Within r²SCAN+rVV10, one H2O molecule in organosilicate glass (SiCOH) with CH3/Si = 2/3 (Si27C18O45H54 model) (at one cell's bottleneck, in a ring of 12 Si and 12 O atoms, centred 2.22 Å from the nearest atom of the undisturbed glass, closest contact H to H 1.95 Å) (remark: not checked against measurements; the glass is a bond-switching model; a lower path may be missing) is found to have a percolation barrier for permeation through the glass, measured from the free gas of 0.03 eV, an Ea for diffusion (highest transition state on the easiest route through the glass vs. the most stable site) of 0.53 eV and a zero-point contribution to the permeation barrier of 0.08 eV.
Within r²SCAN+rVV10, one H2 molecule in In2O3 with an amorphous structure (at one cell's bottleneck, in a ring of 3 In and 3 O atoms, centred 1.84 Å from the nearest atom of the undisturbed glass, closest contact H to O 1.87 Å) (remark: not checked against measurements; a learned potential made the glass; for the intact gas, which may also react with the glass; a lower path may be missing) is found to have a percolation barrier for permeation through the glass, measured from the free gas of 2.12 eV, an Ea for diffusion (highest transition state on the easiest route through the glass vs. the most stable site) of 1.76 eV and a zero-point contribution to the permeation barrier of 0.20 eV.
One CO2 molecule in reduced-density amorphous SiO2 (in the limiting constriction of one cell, whose centre lies 2.91 Å from the nearest atom of the undistorted network, shortest contact 2.93 Å for O···O) was studied in rev-vdW-DF2 on r²SCAN+rVV10 geometries (remark: not checked against measurements; the glass is a bond-switching model; one of the path's saddles is unconfirmed, so the barrier may be too low; the top is approximate, as no saddle converged), where its percolation barrier for permeation through the glass, measured from the free gas equals -0.24 eV and its Ea for diffusion (highest transition state on the easiest route through the glass vs. the most stable site) equals 0.13 eV.
One H2 molecule in MgAl2O4 with an amorphous structure (at one cell's bottleneck, in a ring of 2 Al, 2 Mg and 4 O atoms, centred 1.86 Å from the nearest atom of the undisturbed glass, closest contact H to O 1.84 Å) was studied in r²SCAN on r²SCAN+rVV10 geometries (remark: not checked against measurements; a learned potential made the glass), where its percolation barrier for permeation through the glass, measured from the free gas equals 1.62 eV and its Ea for diffusion (highest transition state on the easiest route through the glass vs. the most stable site) equals 1.59 eV.
Within PBE0-D3(BJ) on r²SCAN+rVV10 geometries, one H2O molecule in SnO2 with an amorphous structure (at one cell's bottleneck, in a ring of 5 Sn and 5 O atoms, centred 0.96 Å from the nearest atom of the undisturbed glass, closest contact H to O 1.33 Å) (remark: not checked against measurements; a learned potential made the glass; bonds of the glass change; for the intact gas, which may also react with the glass; the barrier is only a lower bound for its path) is found to have a percolation barrier for permeation through the glass, measured from the free gas of 2.73 eV and an Ea for diffusion (highest transition state on the easiest route through the glass vs. the most stable site) of 3.33 eV.
Within PBE0-D3(BJ) on r²SCAN+rVV10 geometries, one H2O molecule in Y2Si2O7 with an amorphous structure (at the bottleneck in one periodic cell, closest contact 1.55 Å between H of the gas and O of the glass, opening centred 1.05 Å from the nearest atom of the undisturbed structure) (remark: not checked against measurements; a learned potential made the glass; bonds of the glass change; for the intact gas, which may also react with the glass; what the saddle joins is unconfirmed; the barrier is only a lower bound for its path; a lower path may be missing) is found to have a percolation barrier for permeation through the glass, measured from the free gas of 1.27 eV and an Ea for diffusion (highest transition state on the easiest route through the glass vs. the most stable site) of 2.36 eV.
Within r²SCAN+rVV10, one N2 molecule in HfAl2O5 with an amorphous structure (at one cell's bottleneck, in a ring of 4 Al, 1 Hf and 5 O atoms, centred 1.92 Å from the nearest atom of the undisturbed glass, closest contact N to Hf 2.29 Å) (remark: not checked against measurements; a learned potential made the glass; for the intact gas, which may also react with the glass) is found to have a percolation barrier for permeation through the glass, measured from the free gas of 4.20 eV and a zero-point contribution to the permeation barrier of 0.08 eV.
One CH4 molecule in GeS2 with an amorphous structure (at the bottleneck in one periodic cell, closest contact 2.67 Å between H of the gas and S of the glass, opening centred 2.28 Å from the nearest atom of the undisturbed structure) was studied in r²SCAN on r²SCAN+rVV10 geometries (remark: not checked against measurements; a learned potential made the glass; what the saddle joins is unconfirmed; the barrier is only a lower bound for its path; one of the path's saddles is unconfirmed, so the barrier may be too low), where its percolation barrier for permeation through the glass, measured from the free gas equals 1.03 eV and its Ea for diffusion (highest transition state on the easiest route through the glass vs. the most stable site) equals 1.07 eV.